formula & symmetry & functional & result \\
\hline
monoclinic SbAsTe$_{3}$ & #12 & r2SCAN+rVV10 & D$_{calc}$ 6.12 g/cm³; energy above the convex hull of competing phases 16 meV per atom; E$_{coh}$ per atom 2.73 eV atom⁻¹ \\
triclinic yttrium silver gallium oxide Y$_{16}$AgGa$_{15}$O$_{48}$ & #2 & r2SCANh & D$_{calc}$ 6.31 g/cm³; energy above the convex hull of competing phases 46 meV per atom \\
orthorhombic CoTi$_{2}$Ta$_{2}$NbO$_{12}$ & #35 & DFT (r2SCAN) & D$_{calc}$ 6.61 g/cm³; E$_{coh}$ per atom 6.83 eV atom⁻¹ \\
orthorhombic copper chromium oxide CuCrO$_{4}$ & #74 & r2SCAN+U+rVV10 & D$_{calc}$ 4.27 g/cm³; energy above the convex hull of competing phases 36 meV per atom \\